Simulation summary

Compound & System & Functional & Remark & Adsorption energy before reaction (negative if bound) [eV] & Reaction energy (from the separated reactants to the product) [eV] \\
\hline
otherwise hydrogen-covered silicon (110) surface & reaction H2O(g) → OH* + H* (dissociative adsorption) at two top atoms that surface each other across a trough (bare Si and bare Si), surface supercell of 1.25 nm² & rev-vdW-DF2//r²SCAN+rVV10 & not checked against measurements & -0.20 & -2.80 \\